{"compound": "(1 1 -2 12) symmetric tilt grain boundary about the [1-100] axis in hcp Ru", "method": "r²SCAN", "remark": "this method missed its lab check", "grain boundary energy [J/m²]": 2.084, "excess volume per area [Å]": 0.28}
{"compound": "Σ79 (11 1 6)[11-2] symmetric tilt grain boundary in bcc Mo", "method": "GGA-PBEsol", "remark": "the same calculation in r2SCAN missed its lab check", "grain boundary energy [J/m²]": 2.259}
{"compound": "the Σ11 (113)[1-10] symmetric tilt grain boundary in fcc Al", "method": "r²SCAN", "remark": "this method missed its lab check", "grain boundary energy [J/m²]": 0.238, "excess volume per area [Å]": 0.19}
{"compound": "fcc iridium bicrystal with a Σ3 [1-10] asymmetric tilt boundary joining (331) and (5 5 11) planes", "method": "GGA-PBEsol", "remark": "the same calculation in r2SCAN missed its lab check", "grain boundary energy [J/m²]": 0.896}